First-principles data

Formula	Space group	System	experiment	Theory	Remark	Result
otherwise H-terminated GaN(0001) with one Si atom substituted at the nearest equivalent top-layer site not bonded to the reaction site	-	reaction NH3(g) + CH3* → NH2* + CH4(g) (exchange with a surface group; the molecule's H atom bonds to the surface group's C atom, and the rest of the molecule stays on the surface) at a surface Ga atom, H on three top atoms in four, a neighbouring Ga bears H, 1.05 nm² cell	-	transition-state theory on r2SCAN+rVV10	not checked against measurements	log10 of the reaction rate per free site in s⁻¹ from the gas at 1 Torr and 700 °C 4.5; log10 of the reaction rate per free site in s⁻¹ from the gas at 1 Torr and 900 °C 4.1; log10 of the reaction rate per free site in s⁻¹ from the gas at 1 Torr and 1100 °C 3.8; log10 k_ads→TS (k in s⁻¹) at 700 °C 5.8; log10 k_ads→TS (k in s⁻¹) at 900 °C 7.0; log10 k_ads→TS (k in s⁻¹) at 1100 °C 7.8
reaction 2 NiCp2(g) + Si3H8(g) → Ni2Si(s) + 2 cyclo[CH(SiH3)CHCHCHCH](g) + 2 CpH(g)	-	-	-	r2SCAN+rVV10//rev-vdW-DF2	this method missed its lab check, putting depositions too far uphill	electronic contribution to the reaction energy -3.05 eV; Gibbs free energy of reaction at 200 °C and 1 bar partial pressure of each gas -3.49 eV; Gibbs free energy of reaction at 300 °C and 1 bar partial pressure of each gas -3.60 eV; Gibbs free energy of reaction at 400 °C and 1 bar partial pressure of each gas -3.71 eV
reaction Ni(Cp)* → Ni(cyclo[CCHCHCHCH])* + H* on Si-terminated NiSi2(111)	-	-	-	harmonic transition-state theory on RPBE//rev-vdW-DF2	-	log10 of the forward rate coefficient in s⁻¹ at 200 °C -3.7; log10 of the forward rate coefficient in s⁻¹ at 300 °C -0.7; log10 of the forward rate coefficient in s⁻¹ at 400 °C 1.4; log10 of the reverse rate coefficient in s⁻¹ per surface site at 300 °C, for unit coverages of the reacting species -0.2
gas-phase reaction Zr(NMe2)4(NH2Me) → Zr(NMe2)4 + MeNH2	-	-	-	a collision-limit estimate on CCSD(T)//PBE0-D3(BJ)	not checked against measurements	log10 of an upper bound on the high-pressure rate constant in s⁻¹ at 200 °C 12.3
HF adsorbate on a clean NiAl(110) substrate	-	coverage 1.08 per nm², intact	-	r2SCAN+rVV10	-	deformation energy of the substrate 0.02 eV; adsorbate strain energy (distortion/interaction analysis) 0.03 eV; interaction energy (E_int) of the distorted fragments, adsorbate and surface -0.32 eV; change in nonlocal dispersion energy on adsorption -0.08 eV; change in zero-point energy upon adsorption 0.03 eV; highest adsorbate harmonic frequency 3436 1/cm
SiC	P63mc	single Shockley stacking fault (4,2) on (0001), 6H polytype, Zhdanov numbers counted towards the Si face, under 2% tensile biaxial strain in the plane	-	HSE06 on r2SCAN geometries	not checked against measurements	planar fault energy 1.8 mJ/m²
amorphous InGaZnO4 of low density (5.53 g/cm³)	-	Ga atom (neighbours O at 1.84, 1.85 and 1.86 Å; H at 1.62 Å; nearest metal Zn at 2.97 Å; 1.62 Å from the defect) at an O vacancy holding one H (charge 0; as H on metal; the missing O was bonded to 2 In and 1 Ga; nearest metals In at 1.9 Å, Ga at 2.0 Å, In at 2.2 Å, Zn at 3.9 Å and Zn at 3.9 Å)	-	r2SCAN meta-GGA	not checked against measurements; a learned potential made the glass; this method's Ga and In couplings were 30 to 70% too small in two measured radicals; the isotropic part lacks core polarization; this form is never the stable one in HSE06	Fermi contact term of the ⁶⁹Ga nucleus 170 MHz; principal value of A(⁶⁹Ga) with the smallest magnitude 154 MHz; ⁶⁹Ga hyperfine principal value (intermediate in magnitude) 155 MHz; ⁶⁹Ga HFC tensor principal value of greatest magnitude 199 MHz
non-crystalline In–Ga–Zn oxide with [In]:[Ga]:[Zn] = 10:1:1	-	O atom (bonded to 3 In; 3.55 Å from the defect) at interstitial H (charge -1; as H on metal; nearest metals In at 2.0 Å, In at 2.0 Å, In at 2.5 Å, In at 3.0 Å and Zn at 3.1 Å)	-	r2SCAN meta-GGA	such values missed their lab check; a learned potential made the glass; usually not the lowest form at this charge	¹⁷O NMR quadrupolar coupling parameter C_Q 4.03 MHz; asymmetry parameter η of the electric field gradient tensor 0.34
gaseous BFCl2	-	name: dichlorofluoroborane	-	binary-encounter-Bethe (BEB) theory on Hartree-Fock orbitals with an ωB97M-V threshold	not checked against measurements	σ_max (total electron-impact ionization) 8.05 Å²; electron energy E_max at peak ionization cross section 81 eV
the reaction Al(CH3)3* → Al(CH3)2* + CH3* on Al/Ir-terminated IrAl(110)	-	-	-	optB88-vdW//rev-vdW-DF2	the same calculation in rev-vdW-DF2 missed its lab check; the path may not begin at the reactant's pose; no saddle was found on the path	highest energy on the proposed pathway, relative to the vapor-phase reactant -1.77 eV
theta-aluminum(III) oxide	-	point defect Mg_Al, in its lowest form at each charge	Al2O3 (phase not stated): defect level above the valence band 0.7 eV (for Mg, acceptor on Al site, hole release energy)	HSEsol	not checked against measurements	trap level E_t − E_v (0/-) 0.51 eV; pressure coefficient of ε(0/-1) − E_V -4 meV/GPa; pressure derivative of the (0/-1) level depth below the conduction-band minimum 49 meV/GPa
pair of neutral Lu and Pt atoms in vacuum	-	lowest electronic state found, head-on collision, by centre-of-mass energy	-	scalar-relativistic PBE0	not checked against measurements; lacks spin-orbit coupling, which matters here	turning-point distance for a collision energy of 1 eV 1.779 angstrom; turning-point distance for a collision energy of 3 eV 1.727 angstrom; turning-point distance for a collision energy of 10 eV 1.608 angstrom; turning-point distance for a collision energy of 30 eV 1.435 angstrom; turning-point distance for a collision energy of 100 eV 1.203 angstrom